Calculated properties

At the r2SCAN+rVV10 level, planar-constrained hexagonal h-AlN with 8.33% of the cations replaced by Ca and 8.33% by Hf (in-plane lattice fixed to that of wurtzite (0001) at +1% biaxial strain, one Al40Ca4Hf4N48 special quasirandom structure) (remark: not checked against measurements) shows a unit-cell dimension a of 3.235 Å and a c lattice parameter of 4.486 Å.

At the r2SCAN+rVV10 level, one K atom on suspended monolayer 1H-MoS2 where the two S atoms of one column are both exchanged for O (at its landing site) (remark: the spin state depends on the k-mesh) shows a m_Hirshfeld(K) of 0.00 μB and a total magnetic moment of 1 μB.

According to ωB97X-D3(BJ), the prereaction complex for the ligand exchange PtCl2(CO)2(g) + Al(C2H5)3(g) → Pt(C2H5)Cl(CO)2(g) + Al(C2H5)2Cl(g) (singlet state) has a molar entropy at 298 K and 1 bar referenced to the isolated reactants of -183.3 J/(mol K) and a q_Hirshfeld (first reactant fragment) of 0.34 e.

At the r2SCAN+rVV10 + harmonic transition-state theory on rescaled rev-vdW-DF2 geometries and vibrations level, inward hopping of N atoms at the CoSi(100) surface with Co/Si termination (4 N adatoms per cell (5.1 per nm²), the least tightly bound one going from its lowest-energy adsorbed state to its lowest-energy absorbed state up to 2.15 Å deep, the rest staying on the surface) (remark: not checked against measurements; the slab may have a lower magnetic state; metastable, as a structure with two adatoms bonded lies lower; the saddle leads to a state with a displaced host atom) shows a log₁₀(k/s⁻¹) at 200 °C of 3.6, a log₁₀(k/s⁻¹) at 300 °C of 5.3 and a log₁₀(k/s⁻¹) at 400 °C of 6.5.

According to DFT (r2SCAN), trinickel silicide (Ni3Si) in Pm-3m (L1_2 structure, uniaxial tension along [111], all other stress components relaxed) (remark: past the first instability in r2SCAN) has a [1-10] lateral strain at a longitudinal tensile strain of 25% of -3.3 % and a [1-10] lateral strain at a longitudinal tensile strain of 27.5% of -3.4 %.

According to r2SCAN molecular dynamics, one impact of a neutral 5 eV F atom on free sheet of graphene (incident along the normal, aimed at a point 0.1 Å from the highest C atom, on a line that passes 0.10 Å from C at the top and 1.36 Å from C at the top, slab at 0 K, depths below the host's highest atom, negative above it) (remark: the total energy wasn't well conserved; one trajectory, not a mean) has a total kinetic energy of the slab atoms after 1.1 fs of 0.00 eV, a total kinetic energy of the slab atoms after 8.9 fs of 0.01 eV, a total kinetic energy of the slab atoms after 16.7 fs of 0.11 eV, a total kinetic energy of the slab atoms after 24.7 fs of 1.36 eV, a total kinetic energy of the slab atoms after 32.6 fs of 3.91 eV and a total kinetic energy of the slab atoms after 53 fs of 2.57 eV.

According to r2SCAN+rVV10//rev-vdW-DF2, the reaction Ni(iPr-dad)2(g) + Si2H6(g) → NiSi2(s) + 2 iPr-dad(g) + 3 H2(g) (iPr-dad: 1,4-diisopropyl-1,4-diazabutadiene) (remark: this method missed its lab check, putting depositions too far uphill) has a ΔE_rxn (electronic) of -0.63 eV, a thermodynamic driving force as ΔG of reaction at 200 °C, each gas at 1 bar of -2.78 eV, a thermodynamic driving force as ΔG of reaction at 300 °C, each gas at 1 bar of -3.19 eV and a thermodynamic driving force as ΔG of reaction at 400 °C, each gas at 1 bar of -3.59 eV.

At the HSE06 on r2SCAN geometries level, an O atom (bonded to 3 Ga; 2.49 Å from the defect) at an O vacancy with one H 2.2 Å away (charge -1; as H on metal; the missing O was bonded to 2 Ga and 1 Zn; the metals nearest to the vacant site are Ga at 1.2 Å, Zn at 1.9 Å, Ga at 2.4 Å, Ga at 2.7 Å and Zn at 3.1 Å) in gallium zinc oxide (amorphous, 2 Ga per 1 Zn) (remark: such values missed their lab check; a learned potential made the glass; metals trap two of the electrons) shows a ¹⁷O quadrupolar coupling constant C_Q of 5.73 MHz.

At the r2SCAN+rVV10 level, the reaction OH* + MeOH → OMe* + H2O (surface group's replacement) on hydroxylated bixbyite In2O3(111) (3.4 bridging OH nm⁻²) (1.78 nm² surface cell) (remark: not checked against measurements) shows a binding energy before reaction (negative if bound) of -1.21 eV, an energy of the separated products relative to the separated reactants of -0.05 eV, a pre-desorption reaction energy, from separated reactants to adsorbed products of -0.87 eV and an energy of desorption of the gaseous product of 0.82 eV.

At the r2SCAN+rVV10 level, h-BN monolayer (free-standing) with a divacancy, plus one O atom (landing-site geometry) shows a largest absolute site moment pointing against the main moment, in its PAW sphere of 0.62 μB and a largest local magnetic moment (magnitude, within the PAW sphere) of 0.62 μB.

According to r2SCAN on r2SCAN+rVV10 geometries, intact adsorbed ZrCl4 on bare monoclinic-phase HfO2 (001) substrate (adsorbed at an areal density of 0.95/nm²) (remark: the surface is metastable, as it has a lower form; partly dissociated, with a bond stretched by over 18%; a bond of the surface opens) has a vacuum level with the adsorbate relative to that of the adsorbate-free surface of 0.82 eV.

According to ωB97M-V/SMD//B3LYP-D4, the aqueous cleavage of the Si-P bond of SiH2(OH)-PH2 (a cluster model of phosphorus-doped silicon) by HF with H3O⁺ (with 3 extra water molecules treated explicitly, 1 mol L⁻¹ preassembled etchant, via an associative pathway) (remark: this method missed its lab check) has a ΔE_elec of the reactant complex vs. separated reactants of -30.8 kJ mol⁻¹, an electronic energy of the first transition state (Si–F bond formation with 2 hydrogen transfers) with respect to the isolated reactants of -8.0 kJ mol⁻¹, an electronic energy of the first intermediate (adduct) relative to the separated reactants of -54.1 kJ mol⁻¹, an electronic energy of TS2 (H transfer) relative to the separated reactants of -10.5 kJ mol⁻¹, an Eel(INT2, adduct) − Eel(separated reactants) of -48.5 kJ mol⁻¹ and a relative electronic energy of intermediate 3 (adduct, separated reactants as zero) of -70.4 kJ mol⁻¹.

At the harmonic transition-state theory on rev-vdW-DF2 level, AlI3* → AlI2* + I* on the Al-terminated Al3Ti(110) surface with 8.6 CH3/nm² preadsorbed (surface cell area 1.4 nm²) (remark: this method missed its lab check on clean surfaces' barriers; the layer has a lower arrangement that the search missed; the layer is metastable; only an estimate, as no saddle converged; may be too fast, as any rise to the separated fragments isn't counted) shows a base-10 logarithm of the forward reaction rate constant in s⁻¹ at 200 °C of -18.1, a base-10 logarithm of the forward reaction rate constant in s⁻¹ at 300 °C of -12.8, a base-10 logarithm of the forward reaction rate constant in s⁻¹ at 400 °C of -9.0 and a base-10 logarithm of the reaction probability per incident gas molecule at 300 °C, if not blocked by the layer of -23.2.

At the PBEsol ΔSCF on HSE06 geometries level, an Al atom (bonded to 2 O at 1.77 to 1.79 Å, 1 C at 1.97 Å and 1 Al at 2.59 Å; 2.0 Å from the defect's centre; 1.1 Å into the amorphous Al2O3 from the interface at the C face (000-1) of 4H-SiC) at an O vacancy (charge -1; spin moment 1 μB; 1.8 Å into the amorphous Al2O3 from the interface at the C face (000-1) of 4H-SiC) in a stack of heterostructure of Al2O3 on 4H-SiC with (0001) substrate orientation (remark: atoms' shifts narrowly missed their lab check; one small model of the interface; the mean of any spin-split line; the frozen core made Al's shifts 12% off in test molecules) shows a ΔEB(Al 2p) referenced to the average line position inside the a-Al2O3 layer without the defect of -1.89 eV.

At the G0W0@ωB97X-D3(BJ)//ωB97X-D3(BJ) level, gaseous Si(OH)(OEt)2 (name: diethoxo(hydroxo)silicon) (remark: not checked against measurements) shows an IE of occupied level 19, numbered from the top with degenerate levels merged of 20.7 eV, an IE of occupied level 20, numbered from the top with degenerate levels merged of 24.2 eV, an IE of occupied level 21, numbered from the top with degenerate levels merged of 30.9 eV and an IE of occupied level 22, numbered from the top with degenerate levels merged of 31.6 eV.

At the r2SCAN+rVV10//rev-vdW-DF2 level, the reaction WH2Cp2* + O* → WH2(Cp)* + cyclo[CH(O)CHCHCHCH]* on W(110) (remark: this method puts whole depositions too far uphill; an adsorbate's ring lies on the surface, and has nearly left its metal) shows an energy of reaction with all species adsorbed separately of 1.15 eV.

At the RPBE on rescaled r2SCAN geometries level, the nitrogen interstitial (N_i) in titanium monocarbide (TiC) in Fm-3m (a further low-energy defect structure, host C dislodged to an off-lattice position by N taking its site, 6 Ti and 1 C around the N atom, which lies 0.17 Å from the closest ideal C site) (remark: not checked against measurements; the lowest interstitial has a host atom off its site, which may take a high barrier to reach) shows an E − E_min, E_min being r2SCAN's most stable N site (6 Ti neighbours, host C off its ideal sites), without zero-point correction of 0.18 eV.

At the hybrid DFT (HSE06) level, a gadolinium atom occupying a tin lattice site (Gd_Sn) in ordered inverse spinel zinc orthostannate in P4_122 (remark: the host's gap may be too narrow; not checked against measurements; 4f levels left out) shows a (−/+) charge transition level above the VBM of 0.78 eV and a (−/+) charge transition level below the CBM of 2.53 eV.

According to hybrid DFT (HSE06), the calcium–lanthanum complex (Ca_Al–La_Al) in alpha-aluminum oxide (charge 0, spin 1/2, about C1 symmetry, nucleus: O with 4 Al at 1.85 to 1.99 Å, 2.58 Å from the atom with the most spin) has a PAW-sphere p spin population of the atom of 0.018 electrons.

According to HSE06 on r2SCAN geometries, an O atom (bonded to 4 Zn; 3.26 Å from the defect) at interstitial H (charge -1; as H on metal; nearest metals Zn at 1.7 Å, Zn at 1.7 Å, Ga at 2.9 Å, Zn at 3.2 Å and Zn at 3.2 Å) in gallium zinc oxide (amorphous, 1 Ga per 5 Zn) (remark: such values missed their lab check; a learned potential made the glass; usually not the lowest form at this charge) has a ¹⁷O quadrupolar coupling constant C_Q of -1.86 MHz.

According to r2SCAN+rVV10, regular zinc-oxygen bond near the interface of amorphous Al2O3 on amorphous In3GaZn2O8 (0.6 Å into the amorphous In3GaZn2O8 from interface 2, total charge 0, reaction: Zn-O + H2 → Zn-H + H-O) (remark: one path at one site in one model; may include a change elsewhere in the stack; the top is that of the reactants' approach, before the bond breaks; not checked against measurements) has an apparent reaction barrier measured from the isolated neutral site and gaseous H2 of 1.67 eV.

At the r2SCAN on r2SCAN+rVV10 geometries level, a surface O atom (bonded to Si, and to Fe of the adsorbate; accepting an H bond from O; 0.5 Å below the adsorbate-free surface's top heavy atom) beside the adsorbed product of the step O-Fe(C5H5)* + O3 → O-Fe(C5H5O3)* (earlier: FeCp2 binds at O-H and loses Cp as CpH) on (101) surface of α-cristobalite SiO2 with a single-silanol density of 4.9 nm⁻² (adsorbed at an areal density of 0.61/nm²) (remark: the product may have lower forms) shows a ground-state QTAIM charge of O of -1.48 e.

At the DFT (LDA) level, WS2 multilayer (6 layers, AbA/BcB/AbA/BcB/CaC/BcB stacking, bottom to top) (anion positions in capital letters, lowest atomic plane first) (remark: not checked against measurements) shows a site-averaged electrostatic potential difference φ_2 − φ_1 (layers indexed bottom to top) of -66.0 mV, a site-averaged electrostatic potential difference φ_3 − φ_2 (layers indexed bottom to top) of 76.8 mV, a site-averaged electrostatic potential difference φ_4 − φ_3 (layers indexed bottom to top) of -77.9 mV, a site-averaged electrostatic potential difference φ_5 − φ_4 (layers indexed bottom to top) of -77.4 mV and a site-averaged electrostatic potential difference φ_6 − φ_5 (layers indexed bottom to top) of 65.9 mV.

According to rev-vdW-DF2, the reaction Rh(CH3C(O)CHC(CH2)O)(acac)2* → Rh(acac)2* + CH3C(O)CHC(CH2)O* on Rh(111) precovered with 23.5 B per nm² (1.57 nm² cell, acac: acetylacetonate) (remark: this method missed its lab check on clean surfaces' barriers; the surface itself rearranges; the layer rearranges into a lower form than its reference; the layer has a lower arrangement that the search missed; counts from the reactant's rearranged layer; the search may have missed a lower arrangement of the layer) has a transition-state energy relative to the adsorbed reactant of 0.50 eV.

At the r2SCAN ΔSCF on HSE06 geometries level, a Hf atom (bonded to 6 O at 1.94 to 2.68 Å; 3.2 Å from the defect's centre; 4.7 Å into the amorphous HfO2 from the interface) at an O vacancy (charge 0; 5.5 Å into the amorphous HfO2 from the interface) in a stack of amorphous In3GaZn2O8 capped with amorphous HfO2 (remark: atoms' shifts narrowly missed their lab check; one small model of the interface; the frozen core made Hf's shifts 21% too large in test molecules) shows a ΔEB(Hf 4f) referenced to the average line position inside the a-HfO2 layer without the defect of -0.51 eV.

According to r2SCAN with semicore states, an O atom (bonded to 3 In at 2.05 to 2.15 Å) in indium gallium oxide (amorphous, 2 In per 1 Ga) (quenched sample no. 7, free of defects) (remark: such values missed their lab check; a learned potential made the glass) has a ¹⁷O quadrupolar coupling constant C_Q of 3.65 MHz.

At the DFT (r2SCAN) level, an O atom (bonded to 2 In and 1 Zn; 2.22 Å from the defect) at an O vacancy (charge +2; the missing O was bonded to 2 In and 2 Zn; nearest metals Zn at 2.1 Å, In at 2.2 Å, In at 2.4 Å, Zn at 3.1 Å and In at 3.8 Å) in amorphous oxide with a metal composition of In:Ga:Zn = 3:1:1 (remark: such values missed their lab check; a learned potential made the glass) shows a ¹⁷O quadrupolar coupling constant C_Q of 5.78 MHz and a quadrupole asymmetry parameter η of 0.45.

At the optB86b-vdW level, a bilayer of GaSe-type Ga2SSe (S-Ga-Ga-Se from the bottom) in AbbA BccB stacking (anion positions in capital letters, lowest atomic plane first) (remark: not checked against measurements) shows a VBM relative to the vacuum level above of -5.617 eV and a CBM energy referenced to the top-surface vacuum level of -3.946 eV.

According to DFT (r2SCAN), an O atom (bonded to 2 Ga and 1 Zn; 3.39 Å from the defect) at an O vacancy holding two H (charge 0; as two H on metals; the missing O was bonded to 3 Ga; nearest metals Ga at 1.7 Å, Ga at 1.9 Å, Ga at 2.3 Å, Ga at 3.3 Å and Ga at 3.4 Å) in gallium zinc oxide (amorphous, 5 Ga per 1 Zn) (remark: such values missed their lab check; a learned potential made the glass) has a ¹⁷O quadrupolar coupling constant C_Q of 5.65 MHz and a quadrupole asymmetry parameter η of 0.43.

According to PBEsol ΔSCF on r2SCAN geometries, an O atom (bonded to 1 Si at 1.66 Å, 1 Al at 1.88 Å and 1 Ru at 2.20 Å; bonded to the added Al; 1.6 Å into the amorphous SiO2 from the electrode's outer plane) at Al on Ru's site (in the electrode's outer plane) in a stack of Ru(0001)/a-SiO2/Ru(0001) stack with 1.1 extra O atoms per nm² (remark: atoms' shifts narrowly missed their lab check; one small model of the interface) has an O 1s binding energy shift with respect to the same atom without the defect of 0.30 eV, an O 1s ΔBE, initial-state part (with defect minus without, same atom) of -0.10 eV and a contribution of final-state screening to the oxygen 1s XPS shift compared with the same atom without the defect of 0.40 eV.

At the DD-RSH-CAM level, Mn on Pb's site in tetragonal PbTiO3 in P4mm shows a shortest Mn–O bond length, q = +1 of 1.86 Å, a Mn dopant offset from the lattice site at q = +1 of 1.20 Å, a shortest Mn–O bond length, q = 0 of 2.14 Å, a Mn dopant offset from the lattice site at q = 0 of 0.53 Å, a shortest Mn–O bond length, q = -1 of 2.11 Å and a Mn dopant offset from the lattice site at q = -1 of 0.58 Å.

At the DFT (r2SCAN) level, a free-standing 0.72 nm thick (0001) film of TaN in P-6m2 (5 atomic layers, both faces Ta-terminated, with 6.7 F atoms/nm² adsorbed in an ordered layer on the top face, in a competing nonmagnetic state) (remark: functionals differ widely on its moments; not relaxed again in its lowest spin state; the magnetic state may be spurious) shows an energy per 11-atom cell relative to the spin state with moments of up to 0.17 μB summing to 0.36 μB of 0.006 eV.